{"formula": "ordered W0.75Mo0.25S2", "sg": "#187", "case": "P_S defect (site 2 of 4), 1 of 24 replaced", "xc": "r2SCAN+D3(BJ)", "cell length a [Å]": 3.175, "unit-cell parameter c [Å]": 24.58, "mean distance between the dopant and its 3 nearest neighbours [Å]": 2.406, "change in cell volume per atom [%]": -0.348}
{"formula": "ordered HgSe0.5Te0.5(11-20) surface", "sg": "#156", "case": "6.9 Å thick film", "xc": "DFT (PBE)", "ionization energy [eV]": 5.39}
{"formula": "Sr2ZrNbO6", "sg": "Fm-3m", "xc": "DFT (PBEsol)", "remark": "doubtful: the cell and its end members may not have kept one structure", "SrNbO3–SrZrO3 mixing energy (Pm-3m endmembers as reference) [meV per atom]": 15.47}
{"formula": "NiRh2Fe(11-20) surface", "sg": "#187", "case": "6.5 Å thick film", "xc": "DFT (PBEsol)", "remark": "doubtful", "average DOS within approximately ±0.2 eV of the Fermi level [states/eV per atom]": 2.004}
{"formula": "GeSSe", "case": "ultrathin sheet", "xc": "DFT (PBE)", "remark": "doubtful", "EA [eV]": 5.54}
{"formula": "ordered Nb0.75Ta0.25Al2", "sg": "#8", "xc": "DFT (r2SCAN)", "average DOS within approximately ±0.4 eV of the Fermi level [states/eV per atom]": 0.392}
{"formula": "AlBN2", "case": "ultrathin sheet", "xc": "LAK", "ionization energy [eV]": 5.54}
{"formula": "Co2BeO3", "sg": "#44", "case": "neutral V_Co defect, simulation box of 30 atoms", "xc": "DFT (PBEsol)", "remark": "doubtful: the moment doesn't fit the electron count, so bands are partly filled on this k-mesh", "theoretical widest band gap in the vicinity of the Fermi level [eV]": 0.268, "theoretical E_gap (HOMO-LUMO) [eV]": 0.000}
{"formula": "AlGaNAs(11-20) surface", "sg": "#156", "case": "5.3 Å thick film", "xc": "DFT (PBEsol)", "surface energy per unit area [J/m²]": 0.45}
{"formula": "Bi4S4ICl3", "sg": "#6", "xc": "SevenNet-0+D3(BJ) (machine-learned potential)", "formation energy from the elements [eV/atom]": -0.78}
{"formula": "wurtzite GaN", "sg": "P63mc", "experiment": "band gap 3.4 eV (2H)", "xc": "HSE06@PBE", "theoretical widest band gap in the vicinity of the Fermi level [eV]": 3.203, "theoretical E_gap (HOMO-LUMO) [eV]": 3.203}
{"formula": "3C-silicon carbide(110) surface", "sg": "#216", "case": "H-passivated thin film, t = 6.2 Å", "xc": "DFT (LDA)", "ionization energy [eV]": 5.32}